First-principles data

Task: estimate the r2SCAN result for intermetallic Mg2RuZn6 (C2/m).
Answer: 400–700 nm absorption cross section per volume of a sphere in water in the small-particle limit 13 μm²/μm³ and 700–1350 nm absorption cross section per volume of a sphere in water in the small-particle limit 4.1 μm²/μm³

Task: estimate the r2SCAN result for intermetallic Mg2AgAu4Sn (R-3m).
Answer: 400–700 nm absorption cross section per volume of a sphere in water in the small-particle limit 11 μm²/μm³ and 700–1350 nm absorption cross section per volume of a sphere in water in the small-particle limit 2.9 μm²/μm³

Q: What does r2SCAN give for the lanthanum magnesium germanide LaMg2Ge2 (P4/mmm)?
A: The 400–700 nm absorption cross section per volume of a sphere in water in the small-particle limit is 14 μm²/μm³ and the 700–1350 nm absorption cross section per volume of a sphere in water in the small-particle limit is 6.5 μm²/μm³.

Task: estimate the r2SCAN result for intermetallic ScRhCuZn (I-4m2).
Answer: 400–700 nm absorption cross section per volume of a sphere in water in the small-particle limit 15 μm²/μm³ and 700–1350 nm absorption cross section per volume of a sphere in water in the small-particle limit 5.8 μm²/μm³

Q: What does r2SCAN give for intermetallic NbMn4Pt (F-43m)?
A: The 400–700 nm absorption cross section per volume of a sphere in water in the small-particle limit is 11 μm²/μm³ and the 700–1350 nm absorption cross section per volume of a sphere in water in the small-particle limit is 3.2 μm²/μm³.

Q: What does r2SCAN give for intermetallic Na3AuIn2 (Fd-3m)?
A: The 400–700 nm absorption cross section per volume of a sphere in water in the small-particle limit is 22 μm²/μm³ and the 700–1350 nm absorption cross section per volume of a sphere in water in the small-particle limit is 5.5 μm²/μm³.

Task: estimate the r2SCAN result for the holmium tungsten boride Ho3WB7 (Cmcm).
Answer: 400–700 nm absorption cross section per volume of a sphere in water in the small-particle limit 13 μm²/μm³ and 700–1350 nm absorption cross section per volume of a sphere in water in the small-particle limit 6.5 μm²/μm³

Q: What does r2SCAN give for intermetallic Sr3Cu2Zn4 (P-6m2)?
A: The 400–700 nm absorption cross section per volume of a sphere in water in the small-particle limit is 29 μm²/μm³ and the 700–1350 nm absorption cross section per volume of a sphere in water in the small-particle limit is 6.7 μm²/μm³.

Task: estimate the r2SCAN result for the calcium aluminum germanide Ca3Al2Ge2 (Immm).
Answer: 400–700 nm absorption cross section per volume of a sphere in water in the small-particle limit 11 μm²/μm³ and 700–1350 nm absorption cross section per volume of a sphere in water in the small-particle limit 4.7 μm²/μm³

Q: What does r2SCAN give for the zirconium bismuth sulfide Zr5Bi3S (P6_3/mcm)?
A: The 400–700 nm absorption cross section per volume of a sphere in water in the small-particle limit is 17 μm²/μm³ and the 700–1350 nm absorption cross section per volume of a sphere in water in the small-particle limit is 4.1 μm²/μm³.

Task: estimate the r2SCAN result for the hafnium niobium carbide Hf2NbC3 (Pnma).
Answer: 400–700 nm absorption cross section per volume of a sphere in water in the small-particle limit 11 μm²/μm³ and 700–1350 nm absorption cross section per volume of a sphere in water in the small-particle limit 12 μm²/μm³

Q: What does r2SCAN give for Ti2VIr2CuAl2 (P-4m2)?
A: The 400–700 nm absorption cross section per volume of a sphere in water in the small-particle limit is 8.7 μm²/μm³ and the 700–1350 nm absorption cross section per volume of a sphere in water in the small-particle limit is 3.3 μm²/μm³.

Q: What does r2SCAN give for the palladium aluminum germanide Pd6AlGe (P4/mmm)?
A: The 400–700 nm absorption cross section per volume of a sphere in water in the small-particle limit is 11 μm²/μm³ and the 700–1350 nm absorption cross section per volume of a sphere in water in the small-particle limit is 3.4 μm²/μm³.

Q: What does r2SCAN give for intermetallic Ca2Mg6Sn3 (P-62m)?
A: The 400–700 nm absorption cross section per volume of a sphere in water in the small-particle limit is 11 μm²/μm³ and the 700–1350 nm absorption cross section per volume of a sphere in water in the small-particle limit is 3.9 μm²/μm³.

Q: What does r2SCAN give for Ag2Zn2Ga5 (P-1)?
A: The 400–700 nm absorption cross section per volume of a sphere in water in the small-particle limit is 7.2 μm²/μm³ and the 700–1350 nm absorption cross section per volume of a sphere in water in the small-particle limit is 2.4 μm²/μm³.

Task: estimate the r2SCAN result for SmPtGe (Pnma).
Answer: 400–700 nm absorption cross section per volume of a sphere in water in the small-particle limit 16 μm²/μm³ and 700–1350 nm absorption cross section per volume of a sphere in water in the small-particle limit 7.1 μm²/μm³